Calculated properties

1. amorphous InGaZnO4 with a low mass density of 4.75 g cm⁻³, Ga atom (bonded to 5 O; 3.07 Å from the defect) at an O vacancy holding one H (charge +1; as H on metal; the missing O was bonded to 2 In and 1 Zn; nearest metals In at 1.7 Å, In at 2.4 Å, Ga at 3.1 Å, Zn at 3.3 Å and In at 3.6 Å): LAK on r²SCAN geometries (remark: such values missed their lab check; a learned potential made the glass) ⁷¹Ga C_Q -16.6 MHz